First-principles data

Within PBEsol on r2SCAN+rVV10 geometries, C_N at the 180° domain wall parallel to (10-10) in hexagonal wurtzite AlN (inversion domain boundary of zigzag IDB* type, charge state -1, wall area per defect 93 Å², wall advancing as a flat plane) (remark: not checked against measurements; uncorrected for its images' field, which can attract the wall) is found to have a domain-wall step barrier through the defect, easier direction of 2.700 eV, a domain-wall step barrier through the defect, harder direction of 2.786 eV, an Ea for domain-wall motion past the defect (overall, easy direction) of 2.926 eV and an overall DW propagation barrier across the defect site (harder direction) of 2.945 eV.
Fe in place of Ti paired with a vacancy of O at the 180° domain wall on (100) in tetragonal BaTiO3 (with a and b clamped to SrTiO3, charge +1, defect at (0.5, 0.5, 0.5) and (0.5, 0.5, 0) of the non-polar parent's cell, one defect per 65 Å² of wall, wall moving held flat) was studied in PBEsol on r2SCAN+rVV10 geometries (remark: not checked against measurements; the defect partly reverses its neighbours; uncorrected for its images' field, which can attract the wall), where its domain-wall step barrier through the defect, easier direction equals 0.146 eV, its domain-wall step barrier through the defect, harder direction equals 0.148 eV, its Ea for domain-wall motion past the defect (overall, easy direction) equals 0.337 eV and its overall DW propagation barrier across the defect site (harder direction) equals 0.360 eV.
substitutional Y_Hf defect at the (100) 180° domain wall of Pca2_1 HfO2 (defect at (0.5, 0, 0.5) of the nonpolar prototype cell, charge state -1, one per 51 Å² of a wall that preserves the tetragonal pattern and polar-layer registry and moves with each O staying in its cation tetrahedron) was studied in HSE06 on r2SCAN+rVV10 geometries (remark: not checked against measurements; the fixed cell favours places midway through a step; depends on the cell's width; uncorrected for its images' field, which can attract the wall), where its domain-wall step barrier through the defect, easier direction equals 0.222 eV, its domain-wall step barrier through the defect, harder direction equals 0.225 eV, its Ea for domain-wall motion past the defect (overall, easy direction) equals 0.376 eV and its overall DW propagation barrier across the defect site (harder direction) equals 0.380 eV.
Within LDA on r2SCAN+rVV10 geometries, V_O at the 180° (110) DW in polar o-phase Hf0.5Zr0.5O2 (Pca2_1) (with the tetragonal pattern reversed and the polar layers in register, cations ordered in planes that alternate along c, charge 0, defect at (0.25, 0.25, 0.25) of the non-polar parent's cell, 4-fold O site, one defect per 74 Å² of wall, wall moving with oxygen crossing the cation plane) (remark: not checked against measurements; depends on the cell's width) is found to have a domain-wall step barrier through the defect, easier direction of 0.213 eV, a domain-wall step barrier through the defect, harder direction of 0.278 eV, an Ea for domain-wall motion past the defect (overall, easy direction) of 0.310 eV, an overall DW propagation barrier across the defect site (harder direction) of 0.347 eV and a total barrier to moving the same area of domain wall with no defect present of 0.257 eV.
Within HSE06 on r2SCAN+rVV10 geometries, Li_Zn at the 180° domain wall parallel to (10-10) in hexagonal wurtzite ZnO (inversion domain boundary of zigzag IDB* type, charge state -1, wall area per defect 101 Å², wall advancing as a flat plane) (remark: not checked against measurements; uncorrected for its images' field, which can attract the wall) is found to have a domain-wall step barrier through the defect, easier direction of 1.359 eV, a domain-wall step barrier through the defect, harder direction of 1.488 eV, an Ea for domain-wall motion past the defect (overall, easy direction) of 1.547 eV and an overall DW propagation barrier across the defect site (harder direction) of 1.555 eV.
the Mg_Ti–V_O defect dipole at a (100) 180° ferroelectric domain wall in tetragonal PbTiO3 (a and b lattice-matched to SrTiO3, defect complex of charge 0 at fractional coordinates (0.5, 0.5, 0.5) and (0.5, 0, 0.5) of the nonpolar parent phase, one per 65 Å² of wall, flat-wall motion imposed) was studied in PBEsol on r2SCAN+rVV10 geometries (remark: not checked against measurements), where its domain-wall step barrier through the defect, easier direction equals 0.123 eV, its domain-wall step barrier through the defect, harder direction equals 0.124 eV, its Ea for domain-wall motion past the defect (overall, easy direction) equals 0.755 eV, its overall DW propagation barrier across the defect site (harder direction) equals 0.756 eV and its total barrier to moving the same area of domain wall with no defect present equals 0.317 eV.
Within HSE06 on r2SCAN+rVV10 geometries, V_O at the 180° (010) DW in polar o-phase HfO2 (Pca2_1) (Pbca-type wall (tetragonal X2⁻ mode changes sign, polar layers in register), net charge +1, defect at fractional position (0.25, 0.75, 0.25) of the nonpolar parent, O site with CN = 3, wall area 53 Å² per defect, wall migration by the shift-across path (O crosses the cation plane)) (remark: not checked against measurements; uncorrected for its images' field, which can attract the wall) is found to have a domain-wall step barrier through the defect, easier direction of 0.896 eV, a domain-wall step barrier through the defect, harder direction of 0.992 eV, an Ea for domain-wall motion past the defect (overall, easy direction) of 1.086 eV and an overall DW propagation barrier across the defect site (harder direction) of 1.087 eV.
Ca in place of Ba at the 180° domain wall on (100) in tetragonal BaTiO3 (with a and b clamped to SrTiO3, charge 0, defect at (0, 0, 0) of the non-polar parent's cell, one defect per 65 Å² of wall, wall moving held flat) was studied in LDA on r2SCAN+rVV10 geometries (remark: not checked against measurements; the defect partly reverses its neighbours; may not be converged with the cell's length), where its domain-wall step barrier through the defect, easier direction equals 0.272 eV, its domain-wall step barrier through the defect, harder direction equals 0.487 eV, its Ea for domain-wall motion past the defect (overall, easy direction) equals 0.488 eV and its overall DW propagation barrier across the defect site (harder direction) equals 0.489 eV.
Yb_Al at the 180° domain wall parallel to (21-30) in hexagonal wurtzite AlN (IDB*, kink density 1 per 2.5 cells, wall displacement via kink migration, charge 0, wall coverage one defect per 82 Å²) was studied in HSE06 on r2SCAN+rVV10 geometries (remark: not checked against measurements), where its domain-wall step barrier through the defect, easier direction equals 0.807 eV, its domain-wall step barrier through the defect, harder direction equals 0.834 eV, its Ea for domain-wall motion past the defect (overall, easy direction) equals 1.143 eV, its overall DW propagation barrier across the defect site (harder direction) equals 1.160 eV and its total barrier to moving the same area of domain wall with no defect present equals 1.011 eV.
Si_Al at the 180° domain wall parallel to (21-30) in hexagonal wurtzite AlN (IDB*, kink density 1 per 2.5 cells, wall displacement via kink migration, charge +1, wall coverage one defect per 82 Å²) was studied in r2SCAN+rVV10 (remark: not checked against measurements; uncorrected for its images' field, which can attract the wall), where its domain-wall step barrier through the defect, easier direction equals 1.608 eV, its domain-wall step barrier through the defect, harder direction equals 1.608 eV, its Ea for domain-wall motion past the defect (overall, easy direction) equals 1.608 eV and its overall DW propagation barrier across the defect site (harder direction) equals 1.670 eV.
substitutional Y_Hf defect at the (010) 180° domain wall of Pca2_1 Hf0.5Zr0.5O2 (with the tetragonal pattern reversed and the polar layers in register, which is locally Pbca, cations ordered in planes that alternate along c, at +1% biaxial strain across the polar axis, charge -1, defect at (0, 0, 0) of the non-polar parent's cell, one defect per 53 Å² of wall, wall moving with oxygen crossing the cation plane) was studied in r2SCAN on r2SCAN+rVV10 geometries (remark: not checked against measurements; uncorrected for its images' field, which can attract the wall), where its domain-wall step barrier through the defect, easier direction equals 0.918 eV, its domain-wall step barrier through the defect, harder direction equals 0.937 eV, its Ea for domain-wall motion past the defect (overall, easy direction) equals 0.918 eV and its overall DW propagation barrier across the defect site (harder direction) equals 0.937 eV.
substitutional Ta on the Ti site at the 180° domain wall lying in the (100) plane of tetragonal PbTiO3 (a and b locked to those of SrTiO3, defect with q = +1 at (0.5, 0.5, 0.5) (non-polar parent cell, fractional), A_wall = 65 Å² per defect, flat-wall switching path) was studied in HSE06 on r2SCAN+rVV10 geometries (remark: not checked against measurements; uncorrected for its images' field, which can attract the wall; may not be converged with the cell's length), where its domain-wall step barrier through the defect, easier direction equals 0.355 eV, its domain-wall step barrier through the defect, harder direction equals 0.355 eV, its Ea for domain-wall motion past the defect (overall, easy direction) equals 0.452 eV and its overall DW propagation barrier across the defect site (harder direction) equals 0.454 eV.